{"compound": "GeO2", "space_group": "P6422", "system": "at the lattice parameters of TiO2", "method": "PBEsol", "mean distance to the nearest neighbour [Å]": 1.804, "mean distance from the Ge site to its 4 nearest neighbours [Å]": 1.804}
{"compound": "ZrSiC2", "space_group": "P3m1", "system": "at the lattice parameters of NbSiC2", "method": "PBEsol", "mean distance to the nearest neighbour [Å]": 1.938, "mean distance from the Zr site to its 4 nearest neighbours [Å]": 2.088}
{"compound": "ilmenite-type LiTaO3", "space_group": "R-3", "system": "+3.6% shear strain between [11-20] and [0001]", "method": "PBE", "mean distance to the nearest neighbour [Å]": 1.961, "shortest distance from Li to its first shell of neighbours [Å]": 2.143, "longest distance from Li to its first shell of neighbours [Å]": 2.420}
{"compound": "In3GaO6", "space_group": "R3", "system": "under +3.6% shear between [0001] and [11-20]", "method": "PBE", "mean distance to the nearest neighbour [Å]": 2.069, "shortest distance from In to its first shell of neighbours [Å]": 2.119, "longest distance from In to its first shell of neighbours [Å]": 2.340}
{"compound": "Mg2GeO2S2", "space_group": "Cm", "system": "+2.4% biaxial strain in the (001) plane, other dimensions held", "method": "PBEsol", "mean distance to the nearest neighbour [Å]": 2.024, "shortest distance from Mg to its first shell of neighbours [Å]": 2.110, "longest distance from Mg to its first shell of neighbours [Å]": 2.597}
{"compound": "Cd5ZnS6", "space_group": "R3", "system": "under biaxial strain of -3% in the (0001) plane, other dimensions fixed", "method": "PBEsol", "mean distance to the nearest neighbour [Å]": 2.392, "shortest distance from Zn to its first shell of neighbours [Å]": 2.291, "longest distance from Zn to its first shell of neighbours [Å]": 2.299}
{"compound": "Na4IrO4", "space_group": "I4/m", "system": "-3.6% strain along [110], no Poisson relaxation", "method": "PBE", "mean distance to the nearest neighbour [Å]": 2.093, "shortest distance from Ir to its first shell of neighbours [Å]": 1.932, "longest distance from Ir to its first shell of neighbours [Å]": 1.935}
{"compound": "Ba4SbNbS8", "space_group": "C2/m", "method": "PBE", "remark": "doubtful: the k-mesh, or the interpolation on it, may be too coarse", "mean distance to the nearest neighbour [Å]": 2.678, "shortest distance from Ba to its first shell of neighbours [Å]": 3.011, "longest distance from Ba to its first shell of neighbours [Å]": 3.656}
{"compound": "Ta4ZrN5", "space_group": "P-6m2", "system": "on the lattice of Ta4NbN5", "method": "r²SCAN", "mean distance to the nearest neighbour [Å]": 2.211, "mean distance from the Zr site to its 6 nearest neighbours [Å]": 2.297}
{"compound": "SnCdO2", "space_group": "Cm", "system": "at the lattice parameters of SnGeO2", "method": "rev-vdW-DF2", "mean distance to the nearest neighbour [Å]": 2.220, "mean distance from the Cd site to its 2 nearest neighbours [Å]": 2.287}
{"compound": "wurtzite H4NF", "system": "under biaxial strain of +1% in the (0001) plane, other dimensions fixed", "method": "LDA", "mean distance to the nearest neighbour [Å]": 1.150, "shortest distance from H to its first shell of neighbours [Å]": 1.060, "longest distance from H to its first shell of neighbours [Å]": 1.061}
{"compound": "Pb5Ge2Si5", "space_group": "P3m1", "system": "at the lattice parameters of Sn5Ge2Si5", "method": "LDA", "mean distance to the nearest neighbour [Å]": 2.499, "mean distance from the Pb site to its 4 nearest neighbours [Å]": 2.739}